First-principles data

TiCl4 adsorption on clean Ia-3 In2O3(111), coverage 0.56 × 10¹⁴ cm⁻², molecular state
functional: r²SCAN+rVV10
remark: partly dissociated, with a bond stretched by over 18%; at best metastable, as a reacted form is lower in r2SCAN+rVV10; a bond of the surface opens
shortest bond from adsorbate Cl to surface In: 2.64 Å
shortest bond from adsorbate Ti to surface O: 1.75 Å
largest change in Ti-Cl bond length on adsorption: 0.580 Å

trimethylchlorosilane (TMCS) on a bare (110)-oriented InP substrate, coverage 0.68 × 10¹⁴ cm⁻², molecular state
functional: r²SCAN+rVV10
shortest bond from adsorbate Cl to surface In: 2.82 Å
largest change in Si-Cl bond length on adsorption: 0.049 Å

BCl3 adsorbed on bare In0.5Ga0.5As(110), coverage 0.69 per nm², intact
functional: r²SCAN+rVV10
remark: the alloy is an ordered stand-in
shortest bond from adsorbate Cl to surface In: 2.81 Å
shortest bond from adsorbate B to surface As: 2.12 Å
largest change in B-Cl bond length on adsorption: 0.171 Å